1. homoepitaxial Ag(100) film grown at 260 K and 0.02 ML/s: PBE hop and exchange barriers with kinetic Monte Carlo fraction of atoms exchanged into the seed layer 0.0 %
2. Cu/Cu(100) at +2% strain, 308 K and 0.001 ML/s: PBE hop and exchange barriers with kinetic Monte Carlo fraction of atoms exchanged into the seed layer 0.0 %
3. Pd on Pd(100) at −2% strain, at 530 K and 0.5 ML/s: PBE hop and exchange barriers with kinetic Monte Carlo fraction of atoms exchanged into the seed layer 0.0 %
4. homoepitaxial Rh(100) film grown at 620 K and 0.1 ML/s: PBE hop and exchange barriers with kinetic Monte Carlo fraction of atoms exchanged into the seed layer 0.0 %